Compound  System  Method  Remark  a_iso(¹⁴N) [MHz]  ¹⁴N anisotropic hyperfine constant b (A∥ = a + 2b) [MHz]
w-AlN  Fe incorporated on the Al sublattice, charge 0, spin 5/2, about C3v symmetry, nucleus: N with 3 Al at 1.88 to 1.89 Å and 1 Fe at 1.95 Å, 1.95 Å from the atom with the most spin, mean of 3 alike  r²SCAN on HSE06 geometries  in a test radical the isotropic part was over 25% off the all-electron value  4.83  0.93